First-principles data

ωB97M-V/SMD//B3LYP-D4 run on the second intermediate in the aqueous cleavage of the Si-N bond of Si(CH3)(NH2)2-NHSiH3 (a cluster model of SiCN) by HF with H3PO4, 3 further explicit waters, etchant at 1 mol/L, its parts already together, associative path; at this point: adduct finished: Wiberg bond order (WBO) of the silicon–nitrogen bond to the leaving group = 0.64, intrinsic atomic orbital partial charge on the central silicon atom = 1.74 e, leaving N atom charge (IAO) = -0.99 e, new-bond Si–F Wiberg index = 0.50